First-principles data

Q: What does r²SCAN give for an In atom (bonded to 4 O; to 5 O without the defect; 2.29 Å from the defect) at an O vacancy (charge +2; the missing O was bonded to 3 In; nearest metals In at 2.2 Å, In at 2.3 Å, In at 2.4 Å, Zn at 2.8 Å and Ga at 3.4 Å) in amorphous InGaZnO4 quenched at 3 K/ps (remark: not checked against measurements; a learned potential made the glass; includes a lasting rearrangement of the glass; without the cell's charged background, about 0.2 eV higher per unit of positive charge; with the core hole its sign may differ)?
A: The In 1s binding energy shift in the initial-state approximation, relative to the In mean in the pristine film is 0.90 eV and the ΔE_B(In 1s, initial state) with respect to the same site in the defect-free cell is 0.63 eV.